{"compound": "decomposition of SiH4* into SiH3* and H* over Si-terminated C54 TiSi2(111) with N(CH3)2 preadsorbed at 3.7 × 10¹⁴ cm⁻²", "system": "1.36 nm² cell", "method": "RPBE//rev-vdW-DF2", "remark": "an adsorbed state may be short-lived; it may split as it lands; the barrier may be far too high, as the top wasn't joined to the reactant; no saddle, as the path falls straight to the products; the reactant is unbound in this method, so this means little", "energy barrier of the proposed pathway from the adsorbed reactant [eV]": 1.14}
{"compound": "splitting of surface-bound MoBr into adsorbed molybdenum and bromine atoms on Mo(321)", "method": "rev-vdW-DF2", "remark": "this method missed its lab check; no saddle, as the path falls straight to the products", "energy barrier of the proposed pathway from the adsorbed reactant [eV]": 0.08}
{"compound": "reaction Ni(iPr-amd)2* → Ni(iPr-amd)* + iPr-amd* on Al/Ni-terminated NiAl(110) precovered with 0.6 iPr-amd per nm²", "system": "1.64 nm² cell, iPr-amd: N,N'-diisopropylacetamidinate", "method": "r2SCAN+rVV10//rev-vdW-DF2", "remark": "the same calculation in rev-vdW-DF2 missed its lab check on clean surfaces' barriers; the barrier may be far too high, as the top wasn't joined to the reactant; no saddle, as the path falls straight to the products; the top lies below the separated reactants or products", "energy barrier of the proposed pathway from the adsorbed reactant [eV]": -0.06}
{"compound": "the reaction Al(C2H5)2(Cp)* → Al(C2H5)(Cp)* + C2H5* on Al-terminated γ-TiAl(110)", "method": "rev-vdW-DF2", "remark": "this method missed its lab check; no saddle was found on the path", "energy barrier of the proposed pathway from the adsorbed reactant [eV]": 0.01, "peak energy of the proposed reaction pathway with respect to the gaseous reactant [eV]": -1.19}
{"compound": "reaction Si2* → 2 Si* on Al-terminated θ-CuAl2(001)", "method": "RPBE//rev-vdW-DF2", "remark": "an earlier saddle may be higher; no saddle was found on the path", "energy barrier of the proposed pathway from the adsorbed reactant [eV]": 0.19}
{"compound": "formation of Ni(acac)* and acac* from Ni(acac)2* on Ni(111)", "system": "acac: acetylacetonate", "method": "rev-vdW-DF2", "remark": "this method missed its lab check; close to its periodic image, so may depend on the cell's size; no saddle, and the path may rise further", "energy barrier of the proposed pathway from the adsorbed reactant [eV]": 0.60, "peak energy of the proposed reaction pathway with respect to the gaseous reactant [eV]": -1.57}
{"compound": "elementary step CHNC(CH3)NC* + * → CNC(CH3)NC* + H* on Rh(111)", "method": "RPBE//rev-vdW-DF2", "remark": "no saddle, as the path falls straight to the products", "energy barrier of the proposed pathway from the adsorbed reactant [eV]": 0.54}
{"compound": "SiF2* → SiF* + F* on Ru/Si-terminated RuSi(110) with the CsCl structure", "method": "r2SCAN+rVV10//rev-vdW-DF2", "remark": "the same calculation in rev-vdW-DF2 missed its lab check; no saddle, and the path may rise further", "energy barrier of the proposed pathway from the adsorbed reactant [eV]": 0.95, "peak energy of the proposed reaction pathway with respect to the gaseous reactant [eV]": -1.79}
{"compound": "RuCl(ads) → Ru(ads) + Cl(ads) on O-covered Ru(0001) (11.8 O atoms/nm²)", "system": "1.02 nm² cell", "method": "RPBE//rev-vdW-DF2", "remark": "the layer rearranges into a higher form than its reference, and a lower one may exist; no saddle, and the path may rise further", "energy barrier of the proposed pathway from the adsorbed reactant [eV]": 1.01, "proposed-path E_max relative to infinitely separated product adsorbates [eV]": 0.15}
{"compound": "the reaction Mo(NH)F2* → Mo(HF)NF* on Mo/N-terminated β-Mo2N(001)", "method": "RPBE//rev-vdW-DF2", "remark": "no saddle, and the path may rise further; the top lies below the separated reactants or products", "energy barrier of the proposed pathway from the adsorbed reactant [eV]": 1.51}
{"compound": "bond scission in SiHF* yielding SiF* + H* on hexagonal MoSi2(10-11) terminated by Si atoms", "method": "RPBE//rev-vdW-DF2", "remark": "an earlier saddle may be higher; no saddle was found on the path", "energy barrier of the proposed pathway from the adsorbed reactant [eV]": 0.11}
{"compound": "the reaction Ir(MeCp)(cod)* → Ir(cyclo[CCH2CH2CHCHCH2CH2CH])(MeCp)* + H* on Ir(111)", "system": "cod: 1,5-cyclooctadiene", "method": "r2SCAN+rVV10//rev-vdW-DF2", "remark": "the same calculation in rev-vdW-DF2 missed its lab check; no saddle was found on the path", "energy barrier of the proposed pathway from the adsorbed reactant [eV]": 0.13, "peak energy of the proposed reaction pathway with respect to the gaseous reactant [eV]": -1.52}
{"compound": "the reaction Al(CH3CH(CH2)CH3)2I* → Al(CH3CH(CH2)CH3)2* + I* on Al-terminated Al3Ti(110)", "method": "rev-vdW-DF2", "remark": "this method missed its lab check; no saddle, as the path falls straight to the products; further bonds break past the saddle; the top lies below the separated reactants or products", "energy barrier of the proposed pathway from the adsorbed reactant [eV]": -0.08, "peak energy of the proposed reaction pathway with respect to the gaseous reactant [eV]": -1.56}
{"compound": "aluminum–ligand bond scission Al(CH3CH(CH2)CH3)F2* → AlF2* + CH3CH(CH2)CH3* on Al/Ir-terminated IrAl(110)", "method": "rev-vdW-DF2", "remark": "this method missed its lab check; an earlier saddle may be higher; no saddle was found on the path", "energy barrier of the proposed pathway from the adsorbed reactant [eV]": 0.31, "peak energy of the proposed reaction pathway with respect to the gaseous reactant [eV]": -1.90}
{"compound": "Ta(NH)F*-to-Ta(HF)N* step on an ε-TaN(10-11) slab terminated by N atoms", "method": "rev-vdW-DF2", "remark": "this method missed its lab check; no saddle, and the path may rise further; the top lies below the separated reactants or products", "energy barrier of the proposed pathway from the adsorbed reactant [eV]": 2.68}
{"compound": "CoCl2* → CoCl* + Cl* on Al/Co-terminated CoAl(110)", "method": "rev-vdW-DF2", "remark": "this method missed its lab check; it probably has a faster way to split; no saddle was found on the path", "energy barrier of the proposed pathway from the adsorbed reactant [eV]": 0.06, "peak energy of the proposed reaction pathway with respect to the gaseous reactant [eV]": -2.99}
{"compound": "surface reaction Ni(CH3CH(CH3)NCHCNCH(CH3)CH3)(ads) → Ni(ads) + CH3CH(CH3)NCHCNCH(CH3)CH3(ads) on NiSi2(111) (Si termination)", "method": "optB88-vdW//rev-vdW-DF2", "remark": "the same calculation in rev-vdW-DF2 missed its lab check; no saddle, as the path falls straight to the products", "energy barrier of the proposed pathway from the adsorbed reactant [eV]": 0.57}
{"compound": "the reaction AlH2F* → AlHF* + H* on W(110)", "method": "r2SCAN+rVV10//rev-vdW-DF2", "remark": "the same calculation in rev-vdW-DF2 missed its lab check; no saddle, as the path falls straight to the products; the top lies below the separated reactants or products", "energy barrier of the proposed pathway from the adsorbed reactant [eV]": -0.03, "peak energy of the proposed reaction pathway with respect to the gaseous reactant [eV]": -3.82}
{"compound": "reaction Al(CH3O)* → Al* + CH3O* on Al-terminated Al3Ta(110)", "method": "RPBE//rev-vdW-DF2", "remark": "no saddle, as the path falls straight to the products", "energy barrier of the proposed pathway from the adsorbed reactant [eV]": 0.32}
{"compound": "the reaction Co(CH3CH(CH2)NC(CH3)NCH(CH3)CH3)(iPr-amd)* → Co(iPr-amd)* + CH3CH(CH2)NC(CH3)NCH(CH3)CH3* on Co/Si-terminated CoSi(100)", "system": "iPr-amd: N,N'-diisopropylacetamidinate", "method": "r2SCAN+rVV10//rev-vdW-DF2", "remark": "the same calculation in rev-vdW-DF2 missed its lab check; the energy of spin polarization is rev-vdW-DF2's; the barrier may be far too high, as the path may not begin at the reactant's lowest pose; an earlier saddle may be higher; no saddle was found on the path; the slab's lower magnetic state isn't used", "energy barrier of the proposed pathway from the adsorbed reactant [eV]": 0.91}
{"compound": "bond scission in SiBr2I* yielding SiBr2* + I* on Si-terminated TiSi(210) (axes chosen so that b < c < a)", "method": "rev-vdW-DF2", "remark": "this method missed its lab check; no saddle, as the path falls straight to the products; the top lies below the separated reactants or products", "energy barrier of the proposed pathway from the adsorbed reactant [eV]": -0.07}
{"compound": "reaction Ru(EtCp)* → Ru* + (EtCp)* on Al-terminated RuAl(100)", "method": "rev-vdW-DF2", "remark": "this method missed its lab check; no saddle, and the path may rise further", "energy barrier of the proposed pathway from the adsorbed reactant [eV]": 1.68}
{"compound": "surface reaction SiI2CH2CHCH2* → SiICH2CHCH2* + I* on the Si-terminated MnP-type RhSi(011) surface (axes b < a < c)", "method": "optB88-vdW//rev-vdW-DF2", "remark": "the same calculation in rev-vdW-DF2 missed its lab check; no saddle, as the path falls straight to the products", "energy barrier of the proposed pathway from the adsorbed reactant [eV]": 0.19}
{"compound": "elementary step cyclo[CH(SiH3)CHCHCHCH]* → cyclo[CH(SiH2)CHCHCHCH]* + H* on the Ni/Si-terminated NiSi(111) surface", "method": "rev-vdW-DF2", "remark": "this method missed its lab check; no saddle, as the path falls straight to the products", "energy barrier of the proposed pathway from the adsorbed reactant [eV]": 0.35, "peak energy of the proposed reaction pathway with respect to the gaseous reactant [eV]": -1.45}